Computed values

Within GGA-PBEsol, Ti₃Pt₂PdCu₂Al (Amm2, no. 38) is found to have a DOS within ~0.2 eV of EF of 0.903 states/eV per atom, a polycrystalline shear modulus in the Voigt-Reuss-Hill approximation of 58.02 GPa, a VRH Young's modulus of 157.2 GPa, a Hill-averaged Poisson ratio of 0.355, a vL (polycrystal) of 5.026 km s⁻¹ and a transverse acoustic velocity vT in polycrystalline form of 2.384 km s⁻¹.

W₂CuPt (Pmmm, no. 47) was studied in GGA-PBEsol, where its compression modulus equals 285 GPa.

Within GGA-PBEsol, Ga₂AlP₂N (I-4m2, no. 119) (remark: doubtful) is found to have an ε(0) of 14.4.

Within r²SCAN, Fr₂CsScF₆ (I4/m, no. 87) is found to have a CBM effective mass of 0.41 m0.

Nb5Ir (Cmmm) was studied in WC, where its DOS within ~0.2 eV of EF equals 0.594 states/eV per atom.

Within GGA-PBEsol, SrLa₂ZrO₆ (R-3, no. 148) is found to have a harmonic mean of the directional hole effective masses of 1.713 m0, a polycrystalline shear modulus in the Voigt-Reuss-Hill approximation of 51.27 GPa, a VRH Young's modulus of 130.5 GPa, a C11 of 210.7 GPa and a C12 of 96.06 GPa.

BaPdAlGa (R3m, no. 160) was studied in PET-MAD-S 1.6 (machine-learned potential), where its heat of formation equals -0.62 eV/atom.

Ca3SrTa2O9 (P63/m) was studied in MACE-MPA-0 (machine-learned potential), where its compression modulus equals 93 GPa.

Within GGA-PBEsol, MnNi₅ (Cmmm, no. 65) (sheared by +2.25% between the [100] and [010] axes) (remark: without LO-TO splitting) is found to have a highest Γ-point phonon frequency of 292 cm⁻¹.

Sn8Si7C (R3m) was studied in HISS, where its calculated Eg equals 0.00 eV.

ZnHg₄S₂Te₃ (R3m, no. 160) was studied in HSE12, where its calculated Eg equals 0.00 eV.

ZrPbO₄ (I-4m2, no. 119) was studied in r²SCAN, where its heat of formation equals -2.32 eV/atom.